DFT results

## interstitial H near the monoclinic HfO2(001)/amorphous SiO2 interface, m-HfO2 side, d = 4.7 Å from interface 1, q = +1: bonded to 1 O, q = -1: bonded to 3 Hf
HISS results
remark: one site in one model; the same calculation in HSE06 missed its lab check
(+1/-1) charge transition level above the VBM of monoclinic HfO2: 4.70 eV